When a neutral Si interstitial in Rb2SiAs2 (Ibam) (30-atom cell, from the pure elements) is calculated with AM05 (remark: doubtful: it includes the strain energy of another functional's geometry), the energy of formation is 1.85 eV.